DFT results

[r²SCAN] cubic Sr2LaSbO6 (Fm-3m): electron effective mass = 0.39 mₑ